## NiS in P4₂/mmc, tetragonal, (1 0 1) surface plane, 11.4 Å thick film
PET-OMat-S (machine-learned potential) results
surface energy σ: 0.69 J m⁻²

## epsilon-Au₃In, (1 0 0) surface plane, 7.1 Å thick film
LDA results
remark: doubtful: it includes the strain energy of another functional's geometry
surface energy σ: 1.04 J m⁻²